| Crystal | Space group | Functional | Compression modulus [GPa] |
|---|---|---|---|
| Mg₁₃Cd₂Zn₃Ni₃O₂₁ | Cm | r2SCAN+U | 173 |
| Zn₂CoMnO₄ | Pc | r2SCAN+U | 139 |
| VCo3 | Pm-3m | r2SCAN | 223 |
| Ag₂HgSnTe₄ | I-42m | r2SCAN+rVV10 | 44 |